Calculated properties

* U2PN2 in I4/mmm, No. 139: DFT (LDA) (remark: doubtful: differences from other cells or methods may come from unequal k-meshes, smearings or other settings) max. atomic spin moment m_s 0.181 μ_B; vs experimental value: U2PN2 (P-3m1): ordered moment = 1.7 μB (for U, 4.2 K)
* ordered Mg0.25Hg0.5Zn0.25S in R3m, No. 160: DFT (r2SCAN) enthalpy of formation -0.73 eV atom⁻¹
* ordered CrS1.5Se0.5 in P3m1, No. 156: PBEsol+DMFT largest long-lived d-shell local moment in the paramagnetic state 0.110 μ_B, largest instantaneous d-shell magnetic moment 1.950 μ_B
* Cu2U in Cmcm, No. 63: DFT-PBEsol volumetric mass density 12.73 g/cm³, nearest-neighbor distance averaged over all atoms 2.541 Å, a-axis length 3.937 Å, b-axis length 10.07 Å, lattice parameter c 4.808 Å, avg. 1NN shell distance (Cu site) 2.674 Å
* Sn2Os in Fmmm, No. 69: DFT-PBEsol enthalpy of formation 0.08 eV atom⁻¹
* ordered Pb3Sn2Se2Te0.5S2.5 in Pm, No. 6: TASK computed minimum direct band gap 1.046 eV
* Y2S3 in Fddd, No. 70, -2% biaxial strain in the (001) plane: mBJ computed VBM–CBM gap 2.47 eV; vs experimental value: unstrained Y2S3 (monoclinic, P21/m): band gap = 2.58 eV
* TaFeBa2O6 in P4/mmm, No. 123, -0.8% biaxial strain in the (001) plane: r²SCAN+rVV10 (remark: not the ground state) average DOS within approximately ±0.2 eV of the Fermi level 0.160 states/eV per atom, spin polarisation of the electronic states near the Fermi level -71.94 %, max. atomic spin moment m_s 3.961 μ_B